Calculated properties

1. (001)Si/SiO2 structure (model no. 2), Si atom (bonded to 2 O at 1.62 Å, 1 N at 1.70 Å and 1 Si at 2.39 Å; bonded to the added N; 0.9 Å into the Si from the interface) at a regular Si-Si bond with added NH (charge 0; 1.4 Å into the Si from the interface) in a stack: HSE06 ΔSCF (remark: atoms' shifts narrowly missed their lab check; one small model of the interface; the frozen core made Si's shifts 12% too large in test molecules) ΔBE (Si 2p, same atom, with defect minus without) 0.34 eV